{"formula": "Zr₃As", "sg": "Pm3̄n", "xc": "r2SCAN", "crystal density [g/cm³]": 7.134, "mean nearest-neighbor separation [Å]": 2.808, "unit-cell edge length a [Å]": 5.454, "average nearest-neighbor distance at the 14-coordinate Zr site [Å]": 3.169}
{"formula": "Zn₂HgSTe₂", "sg": "Imm2", "xc": "PBEsol", "lowest optical-branch frequency at the BZ center (negative for an imaginary mode) [1/cm]": 28.96}